Simulation summary

When the (100) surface of AgCu4Al2 (I4/mmm) (4.5 Å film) is calculated with HSE06 hybrid DFT (remark: doubtful: it includes the strain energy of another functional's geometry), the E_surf is 1.4 J m-2.

When the (001) surface plane of O6TiZr2 (#136) (14.1 Å film) is calculated with GGA-PBEsol, the E_surf is 1.9 J m-2.

When the (001) surface plane of B2CU (#51) (12.2 Å film) is calculated with r2SCAN meta-GGA, the E_surf is 3.2 J m-2.

When the (10-10) surface of Y3Ag3Si2Ge (P-62m) (12.1 Å film) is calculated with MS-PBEl (remark: doubtful: it includes the strain energy of another functional's geometry), the E_surf is 1.5 J m-2.

We ran GGA-PBEsol on the (001) surface plane of As2Zn (#96) (19.3 Å film) and found that its E_surf is 0.4 J m-2.

We ran HSE06 hybrid DFT on the (010) surface plane of AuCl4K5 (#12) (4.4 Å film) and found that its E_surf is 0.2 J m-2.

When the (010) surface of La3FeC3 (Cmcm) (10.6 Å film) is calculated with HSE06 hybrid DFT (remark: doubtful: it includes the strain energy of another functional's geometry), the E_surf is 0.8 J m-2.

We ran r2SCAN meta-GGA on the (110) surface plane of Al5Co4Nb (#123) (8.0 Å film) and found that its E_surf is 2.3 J m-2.